DFT results

Formula, System, Method, Remark, Dissociation energy at 0 K [eV]
gas-phase dissociation GaH2(SiMe3)⁺ → GaH2⁺ + SiMe3, -, ωB97M-V//ωB97X-D3(BJ), not checked against measurements, 1.98
gas-phase dissociation GeH2(NCMe)⁻ (in loosely held pieces) → GeH(NCMe) + H⁻, NCMe: acetonitrile, ωB97M-V//ωB97X-D3(BJ), not checked against measurements, 3.03
gas-phase reaction IF3⁻ → IF2 + F⁻, -, ωB97M-V//ωB97X-D3(BJ), not checked against measurements, 2.32
Sr-atom loss from Sr(OH)⁻ to give OH⁻ in the gas phase, -, ωB97M-V//ωB97X-D3(BJ), not checked against measurements, 3.01
SbCl2(NCO)⁻(g) → SbCl2⁻(g) + NCO(g), -, ωB97M-V//ωB97X-D3(BJ), not checked against measurements; a ground state's spin is unsure, 3.38
gas-phase dissociation SiBr(OMe)2⁺ → Si(OMe)2 + Br⁺, -, ωB97M-V//ωB97X-D3(BJ), not checked against measurements, 7.03
the gas-phase dissociation SnCl2(OMe2)⁻ (in loosely held pieces) → SnCl(OMe2)⁻ (as loosely held pieces) + Cl, -, ωB97M-V//ωB97X-D3(BJ), not checked against measurements, 4.23
CrOCl2⁺ → O⁺ + CrCl2 in the gas phase, -, ωB97M-V//ωB97X-D3(BJ), "not checked against measurements; unsure, as CCSD(T) disagrees", 7.45
gas-phase dissociation In(O)Me⁺ → InMe + O⁺, -, ωB97M-V//ωB97X-D3(BJ), not checked against measurements, 8.68
the gas-phase dissociation LaBr3⁺ → LaBr2⁺ + Br, -, ωB97M-V//ωB97X-D3(BJ), not checked against measurements, 1.10
WO2S⁺ → O⁺ + WOS in the gas phase, -, ωB97M-V//ωB97X-D3(BJ), not checked against measurements; a ground state's spin is unsure; spin-contaminated, 10.44
gas-phase dissociation Mo(NtBu)Br2⁻ → Mo(NtBu)Br⁻ + Br, -, ωB97M-V//ωB97X-D3(BJ), not checked against measurements; a ground state's spin is unsure, 3.85
gas-phase dissociation SnMeF2⁻ → SnF2⁻ + CH3, -, ωB97M-V//ωB97X-D3(BJ), not checked against measurements, 2.56
gas-phase reaction OsO2⁻ → OsO + O⁻, -, ωB97M-V//ωB97X-D3(BJ), not checked against measurements; a ground state's spin is unsure; spin-contaminated; lacks the spin-orbit correction, 7.71
gas-phase dissociation SnCl3(OiPr)⁺ → SnCl2(OiPr)⁺ + Cl, -, ωB97M-V//ωB97X-D3(BJ), not checked against measurements; the ion is at best metastable, 2.07
the gas-phase dissociation Al(acac)2⁻ → Al(acac)⁻ + acac, acac: acetylacetonato, ωB97M-V//ωB97X-D3(BJ), not checked against measurements; a ground state's spin is unsure; spin-contaminated, 5.12
gas-phase reaction WF6⁻ → WF5 + F⁻, -, ωB97M-V//ωB97X-D3(BJ), not checked against measurements, 4.78
gas-phase dissociation ZnMe2(PH3)⁺ → ZnMe(PH3)⁺ + CH3, -, ωB97M-V//ωB97X-D3(BJ), not checked against measurements, 0.43
gas-phase dissociation SnMe2Br⁺ → SnMeBr + CH3⁺, -, ωB97M-V//ωB97X-D3(BJ), not checked against measurements, 4.21
gas-phase dissociation MgCl(OMe)⁺ → MgCl + OCH3⁺ (rearranged), -, ωB97M-V//ωB97X-D3(BJ), not checked against measurements, 1.75
the gas-phase dissociation Sb(OH)3⁻ → Sb(OH)2 + OH⁻, -, ωB97M-V//ωB97X-D3(BJ), not checked against measurements, 2.28
gas-phase dissociation GeF(dmamp)⁻ (rearranged) → GeF⁻ + dmamp, dmamp: 1-dimethylamino-2-methyl-2-propoxo, ωB97M-V//ωB97X-D3(BJ), not checked against measurements; the ion is at best metastable; a dipole-bound anion wouldn't show in this basis, 3.65
the gas-phase dissociation AlH2(AsH3)⁺ → AlH2⁺ + AsH3, -, ωB97M-V//ωB97X-D3(BJ), not checked against measurements, 1.53
gas-phase dissociation InMe(Me-amd)⁺ → InMe + Me-amd⁺ (rearranged), "Me-amd: N,N'-dimethylacetamidinato", ωB97M-V//ωB97X-D3(BJ), not checked against measurements, 4.74